First-principles data

At the r2SCAN level, an In atom (neighbours O at 2.09, 2.13, 2.15, 2.18 and 2.19 Å; nearest metal In at 3.24 Å; 2.34 Å from the defect) at an O vacancy (charge +1; the missing O was bonded to 3 In; nearest metals In at 2.1 Å, In at 2.2 Å, In at 2.3 Å, Ga at 3.0 Å and Ga at 3.4 Å) in amorphous In-Ga-Zn oxide (In:Ga:Zn = 3:2:1) (remark: not checked against measurements; a learned potential made the glass; it may ionize in a larger cell; this method's Ga and In couplings were 30 to 70% too small in two measured radicals; the isotropic part lacks core polarization; this form is never the stable one in HSE06) shows an isotropic part of the ¹¹⁵In hyperfine tensor of 175 MHz, a principal hyperfine parameter A_ii of ¹¹⁵In (smallest in magnitude) of 166 MHz, a principal hyperfine parameter A_ii of ¹¹⁵In (second largest in magnitude) of 168 MHz and a ¹¹⁵In A-tensor principal value (largest by absolute value) of 192 MHz. At the HSE06 on r²SCAN geometries level, an In atom (neighbours O at 2.11, 2.12, 2.13 and 2.27 Å; nearest metal Zn at 3.04 Å; 2.05 Å from the defect) with the most spin in its sphere at an O vacancy (charge +1; the missing O was bonded to 1 In and 3 Zn; nearest metals Zn at 2.0 Å, In at 2.1 Å, Zn at 2.2 Å, Zn at 2.5 Å and Zn at 3.4 Å) in amorphous form of InGaZnO4 (remark: not checked against measurements; a learned potential made the glass; it may ionize in a larger cell; this method's Ga and In couplings were 30 to 70% too small in two measured radicals; the isotropic part lacks core polarization; this form is never the stable one in HSE06) shows an isotropic part of the ¹¹⁵In hyperfine tensor of 3059 MHz, a principal hyperfine parameter A_ii of ¹¹⁵In (smallest in magnitude) of 2996 MHz, a principal hyperfine parameter A_ii of ¹¹⁵In (second largest in magnitude) of 2999 MHz and a ¹¹⁵In A-tensor principal value (largest by absolute value) of 3183 MHz. According to LAK on r²SCAN geometries, an In atom (neighbours O at 2.13, 2.14, 2.15, 2.21, 2.23 and 2.40 Å; nearest metal Zn at 3.01 Å; 3.5 Å from the defect) at an O vacancy (charge +1; the missing O was bonded to 3 In; nearest metals In at 1.9 Å, In at 2.1 Å, In at 2.7 Å, Zn at 3.0 Å and Zn at 3.3 Å) in amorphous In-Zn-O with In:Zn = 1:1 (remark: not checked against measurements; a learned potential made the glass; the isotropic part lacks core polarization; this form is never the stable one in HSE06) has an isotropic part of the ¹¹⁵In hyperfine tensor of -29.4 MHz, a principal hyperfine parameter A_ii of ¹¹⁵In (smallest in magnitude) of -29.2 MHz, a principal hyperfine parameter A_ii of ¹¹⁵In (second largest in magnitude) of -29.4 MHz and a ¹¹⁵In A-tensor principal value (largest by absolute value) of -29.7 MHz. According to HSE06 on r²SCAN geometries, an In atom (neighbours O at 2.11, 2.11, 2.12, 2.14 and 2.17 Å; nearest metal In at 3.15 Å; 3.03 Å from the defect) at an O vacancy (charge +1; the missing O was bonded to 1 In and 2 Zn; nearest metals Zn at 1.8 Å, In at 1.9 Å, Zn at 1.9 Å, Zn at 2.9 Å and In at 3.0 Å) in amorphous oxide with a metal composition of In:Ga:Zn = 1:1:4 (remark: not checked against measurements; a learned potential made the glass; this method's Ga and In couplings were 30 to 70% too small in two measured radicals; the isotropic part lacks core polarization; this form is never the stable one in HSE06) has an isotropic part of the ¹¹⁵In hyperfine tensor of -21.0 MHz, a principal hyperfine parameter A_ii of ¹¹⁵In (smallest in magnitude) of -20.3 MHz, a principal hyperfine parameter A_ii of ¹¹⁵In (second largest in magnitude) of -21.0 MHz and a ¹¹⁵In A-tensor principal value (largest by absolute value) of -21.6 MHz. According to r2SCAN, an In atom (neighbours O at 2.03, 2.11, 2.15, 2.20 and 2.31 Å; H at 2.35 Å; nearest metal Zn at 2.85 Å; 2.35 Å from the defect) at interstitial H (charge 0; as H on metal; nearest metals Zn at 1.8 Å, Zn at 2.0 Å, In at 2.3 Å, In at 3.0 Å and Zn at 3.1 Å) in amorphous In-Zn-O with In:Zn = 1:3 (remark: a learned potential made the glass; the structure isn't a minimum in HSE06; this method's Ga and In couplings were 30 to 70% too small in two measured radicals; the isotropic part lacks core polarization; this form is never the stable one in HSE06) has an isotropic part of the ¹¹⁵In hyperfine tensor of -86.0 MHz, a principal hyperfine parameter A_ii of ¹¹⁵In (smallest in magnitude) of -80.0 MHz, a principal hyperfine parameter A_ii of ¹¹⁵In (second largest in magnitude) of -88.0 MHz and a ¹¹⁵In A-tensor principal value (largest by absolute value) of -92.0 MHz. According to r2SCAN, an In atom (neighbours O at 2.08, 2.20, 2.23 and 2.31 Å; nearest metal Ga at 2.91 Å; 1.47 Å from the defect) with the most spin in its sphere at an O vacancy holding one H (charge 0; as H on metal; the missing O was bonded to 1 In and 2 Ga; nearest metals In at 1.5 Å, Ga at 1.8 Å, Zn at 2.3 Å, Ga at 2.8 Å and Zn at 3.7 Å) in amorphous In-Ga-Zn oxide (In:Ga:Zn = 1:2:1) (remark: not checked against measurements; a learned potential made the glass; this method's Ga and In couplings were 30 to 70% too small in two measured radicals; the isotropic part lacks core polarization; this form is never the stable one in HSE06) has an isotropic part of the ¹¹⁵In hyperfine tensor of 3006 MHz, a principal hyperfine parameter A_ii of ¹¹⁵In (smallest in magnitude) of 2925 MHz, a principal hyperfine parameter A_ii of ¹¹⁵In (second largest in magnitude) of 2931 MHz and a ¹¹⁵In A-tensor principal value (largest by absolute value) of 3162 MHz. According to LAK on r²SCAN geometries, an In atom (neighbours O at 2.04, 2.12, 2.16, 2.19 and 2.20 Å; nearest metal Zn at 3.03 Å; 3.57 Å from the defect) at an O vacancy holding two H (charge +1; as two H on metals; the missing O was bonded to 2 In and 2 Zn; nearest metals Zn at 1.9 Å, In at 2.1 Å, In at 2.3 Å, Zn at 3.0 Å and Zn at 3.4 Å) in amorphous In-Zn-O with In:Zn = 1:2 (remark: a learned potential made the glass; the isotropic part lacks core polarization; this form is never the stable one in HSE06) has an isotropic part of the ¹¹⁵In hyperfine tensor of -41.9 MHz, a principal hyperfine parameter A_ii of ¹¹⁵In (smallest in magnitude) of -41.4 MHz, a principal hyperfine parameter A_ii of ¹¹⁵In (second largest in magnitude) of -41.9 MHz and a ¹¹⁵In A-tensor principal value (largest by absolute value) of -42.3 MHz. At the r2SCAN level, an In atom (neighbours O at 2.13, 2.14, 2.30, 2.33 and 2.35 Å; nearest metal Zn at 2.92 Å; 2.11 Å from the defect) with the most spin in its sphere at an O vacancy (charge +1; the missing O was bonded to 2 In and 2 Zn; nearest metals Zn at 2.0 Å, In at 2.1 Å, In at 2.3 Å, Zn at 2.4 Å and In at 3.2 Å) in amorphous In-Ga-Zn oxide (In:Ga:Zn = 1:1:2) (remark: not checked against measurements; a learned potential made the glass; this method's Ga and In couplings were 30 to 70% too small in two measured radicals; the isotropic part lacks core polarization; this form is never the stable one in HSE06) shows an isotropic part of the ¹¹⁵In hyperfine tensor of 2286 MHz, a principal hyperfine parameter A_ii of ¹¹⁵In (smallest in magnitude) of 2234 MHz, a principal hyperfine parameter A_ii of ¹¹⁵In (second largest in magnitude) of 2236 MHz and a ¹¹⁵In A-tensor principal value (largest by absolute value) of 2389 MHz. At the HSE06 on r²SCAN geometries level, an In atom (neighbours O at 2.07, 2.08, 2.15, 2.18 and 2.25 Å; nearest metal Zn at 2.97 Å; 4.83 Å from the defect) at an O vacancy (charge +1; the missing O was bonded to 1 In and 2 Zn; nearest metals Zn at 1.6 Å, In at 2.0 Å, Zn at 2.5 Å, Zn at 3.3 Å and Zn at 3.4 Å) in amorphous oxide with a metal composition of In:Ga:Zn = 2:1:3 (remark: not checked against measurements; a learned potential made the glass; the structure isn't a minimum in HSE06; it may ionize in a larger cell; this method's Ga and In couplings were 30 to 70% too small in two measured radicals; the isotropic part lacks core polarization; this form is never the stable one in HSE06) shows an isotropic part of the ¹¹⁵In hyperfine tensor of 79.2 MHz, a principal hyperfine parameter A_ii of ¹¹⁵In (smallest in magnitude) of 77.7 MHz, a principal hyperfine parameter A_ii of ¹¹⁵In (second largest in magnitude) of 77.8 MHz and a ¹¹⁵In A-tensor principal value (largest by absolute value) of 82.1 MHz. At the r2SCAN level, an In atom (neighbours O at 2.05, 2.09, 2.13, 2.18 and 2.39 Å; nearest metal Ga at 3.14 Å; 2.39 Å from the defect) at an O vacancy (charge +1; the missing O was bonded to 2 In, 1 Ga and 1 Zn; nearest metals In at 1.9 Å, Zn at 2.2 Å, In at 2.4 Å, Ga at 2.6 Å and Ga at 3.7 Å) in amorphous oxide with a metal composition of In:Ga:Zn = 2:3:1 (remark: not checked against measurements; a learned potential made the glass; it may ionize in a larger cell; this method's Ga and In couplings were 30 to 70% too small in two measured radicals; the isotropic part lacks core polarization; this form is never the stable one in HSE06) shows an isotropic part of the ¹¹⁵In hyperfine tensor of 102 MHz, a principal hyperfine parameter A_ii of ¹¹⁵In (smallest in magnitude) of 100 MHz, a principal hyperfine parameter A_ii of ¹¹⁵In (second largest in magnitude) of 101 MHz and a ¹¹⁵In A-tensor principal value (largest by absolute value) of 104 MHz. According to HSE06 on r²SCAN geometries, an In atom (neighbours O at 2.10, 2.14, 2.17, 2.25, 2.25 and 2.33 Å; nearest metal Ga at 3.07 Å; 4.38 Å from the defect) at an O vacancy (charge +1; the missing O was bonded to 3 In and 1 Zn; nearest metals In at 1.4 Å, In at 2.5 Å, In at 2.6 Å, Zn at 2.6 Å and Zn at 3.6 Å) in amorphous oxide with a metal composition of In:Ga:Zn = 2:1:1 (remark: not checked against measurements; a learned potential made the glass; it may ionize in a larger cell; this method's Ga and In couplings were 30 to 70% too small in two measured radicals; the isotropic part lacks core polarization; this form is never the stable one in HSE06) has an isotropic part of the ¹¹⁵In hyperfine tensor of 189 MHz, a principal hyperfine parameter A_ii of ¹¹⁵In (smallest in magnitude) of 186 MHz, a principal hyperfine parameter A_ii of ¹¹⁵In (second largest in magnitude) of 186 MHz and a ¹¹⁵In A-tensor principal value (largest by absolute value) of 195 MHz. At the HSE06 on r²SCAN geometries level, an In atom (neighbours O at 2.04, 2.08, 2.09, 2.22 and 2.29 Å; nearest metal Ga at 3.24 Å; 5.14 Å from the defect) at an O vacancy (charge +1; the missing O was bonded to 3 Ga; nearest metals Ga at 2.0 Å, Ga at 2.0 Å, Ga at 2.4 Å, In at 3.4 Å and Ga at 3.7 Å) in amorphous In-Ga-O with In:Ga = 1:1 (remark: not checked against measurements; a learned potential made the glass; it may ionize in a larger cell; this method's Ga and In couplings were 30 to 70% too small in two measured radicals; the isotropic part lacks core polarization; this form is never the stable one in HSE06) shows an isotropic part of the ¹¹⁵In hyperfine tensor of 293 MHz, a principal hyperfine parameter A_ii of ¹¹⁵In (smallest in magnitude) of 289 MHz, a principal hyperfine parameter A_ii of ¹¹⁵In (second largest in magnitude) of 289 MHz and a ¹¹⁵In A-tensor principal value (largest by absolute value) of 302 MHz. At the r2SCAN level, an In atom (neighbours O at 2.15, 2.18, 2.18, 2.20, 2.23 and 2.41 Å; nearest metal Zn at 3.11 Å; 5.15 Å from the defect) at an O vacancy (charge +1; the missing O was bonded to 2 In and 1 Zn; nearest metals In at 1.5 Å, In at 2.5 Å, Zn at 2.7 Å, Ga at 3.2 Å and In at 3.5 Å) in amorphous oxide with a metal composition of In:Ga:Zn = 3:1:1 (remark: not checked against measurements; a learned potential made the glass; this method's Ga and In couplings were 30 to 70% too small in two measured radicals; the isotropic part lacks core polarization; this form is never the stable one in HSE06) shows an isotropic part of the ¹¹⁵In hyperfine tensor of 92.6 MHz, a principal hyperfine parameter A_ii of ¹¹⁵In (smallest in magnitude) of 89.2 MHz, a principal hyperfine parameter A_ii of ¹¹⁵In (second largest in magnitude) of 89.5 MHz and a ¹¹⁵In A-tensor principal value (largest by absolute value) of 99.2 MHz. At the LAK on r²SCAN geometries level, an In atom (neighbours O at 2.10, 2.13, 2.15 and 2.17 Å; nearest metal Zn at 3.01 Å; 2.05 Å from the defect) with the most spin in its sphere at an O vacancy (charge +1; the missing O was bonded to 1 In and 3 Zn; nearest metals Zn at 1.8 Å, In at 2.0 Å, Zn at 2.5 Å, Zn at 2.8 Å and Zn at 3.7 Å) in amorphous oxide with a metal composition of In:Ga:Zn = 5:1:6 (remark: not checked against measurements; a learned potential made the glass; it may ionize in a larger cell; the isotropic part lacks core polarization; this form is never the stable one in HSE06) shows an isotropic part of the ¹¹⁵In hyperfine tensor of 2798 MHz, a principal hyperfine parameter A_ii of ¹¹⁵In (smallest in magnitude) of 2715 MHz, a principal hyperfine parameter A_ii of ¹¹⁵In (second largest in magnitude) of 2723 MHz and a ¹¹⁵In A-tensor principal value (largest by absolute value) of 2955 MHz. According to r2SCAN, an In atom (neighbours O at 2.11, 2.14, 2.30, 2.35, 2.39 and 2.56 Å; nearest metal Ga at 3.03 Å; 2.07 Å from the defect) at an O vacancy (charge +1; the missing O was bonded to 2 In and 1 Ga; nearest metals Ga at 1.7 Å, In at 2.0 Å, In at 2.1 Å, In at 3.1 Å and Ga at 3.2 Å) in amorphous oxide with a metal composition of In:Ga:Zn = 4:2:3 (remark: not checked against measurements; a learned potential made the glass; this method's Ga and In couplings were 30 to 70% too small in two measured radicals; the isotropic part lacks core polarization; this form is never the stable one in HSE06) has an isotropic part of the ¹¹⁵In hyperfine tensor of 1010 MHz, a principal hyperfine parameter A_ii of ¹¹⁵In (smallest in magnitude) of 968 MHz, a principal hyperfine parameter A_ii of ¹¹⁵In (second largest in magnitude) of 970 MHz and a ¹¹⁵In A-tensor principal value (largest by absolute value) of 1093 MHz. At the HSE06 on r²SCAN geometries level, an In atom (neighbours O at 2.10, 2.10, 2.10 and 2.10 Å; nearest metal Ga at 3.26 Å; 3.96 Å from the defect) at an O vacancy holding one H (charge 0; as H on metal; the missing O was bonded to 3 In; nearest metals In at 2.1 Å, In at 2.1 Å, In at 3.1 Å, In at 3.7 Å and Ga at 3.7 Å) in amorphous In-Ga-Zn oxide (In:Ga:Zn = 10:1:1) (remark: not checked against measurements; a learned potential made the glass; it may ionize in a larger cell; this method's Ga and In couplings were 30 to 70% too small in two measured radicals; the isotropic part lacks core polarization; this form is never the stable one in HSE06) shows an isotropic part of the ¹¹⁵In hyperfine tensor of 181 MHz, a principal hyperfine parameter A_ii of ¹¹⁵In (smallest in magnitude) of 180 MHz, a principal hyperfine parameter A_ii of ¹¹⁵In (second largest in magnitude) of 180 MHz and a ¹¹⁵In A-tensor principal value (largest by absolute value) of 184 MHz.